Formula & Case & Method & Remark & Saddle-point energy with respect to the gaseous reactant [eV] \\
\hline
the reaction MoHCp(CO)3* → MoH(cyclo[CCHCHCHCH])(CO)3* + H* on Mo(110) precovered with 9.1 CO per nm² & 1.75 nm² cell & optB88-vdW//rev-vdW-DF2 & the same calculation in rev-vdW-DF2 missed its lab check on clean surfaces' barriers; the barrier may be too high, as the path starts above the reactants' lowest state; a lower path, on which other bonds change too, may exist; any barrier to entering the layer is left out & -1.01 \\